Computed values

Within PBEsol, CoPdNi [Imm2, no. 44] (biaxially strained by -1.6% in the (001) plane) is found to have a density of states within about 0.2 eV of the Fermi energy of 0.928 states/eV per atom, a mean Fermi speed of 3.083 10⁵ m/s, a degree of spin polarisation around E<sub>F</sub> of -70.15 %, a largest atomic spin magnetic moment of 1.838 μB, an element-resolved orbital moment for the most magnetic element of 0.076 μB and a strain energy E<sub>s</sub> of 7.121 meV/atom.
Within r2SCAN+rVV10, Ir<sub>3</sub>Si [I4/mcm, no. 140] (biaxially strained by +3% in the (001) plane) is found to have a density of states within about 0.2 eV of the Fermi energy of 0.707 states/eV per atom.